compound & symmetry & method & remark & E$_{mix}$ (ref. Li$_{2}$IrCl$_{6}$ and Li$_{2}$IrBr$_{6}$, both R$\bar{3}$) [meV atom⁻¹] \\
\hline
Li$_{2}$IrBr$_{5}$Cl & P1 & LDA & doubtful: it includes the strain energy of another functional's geometry & 0.317 \\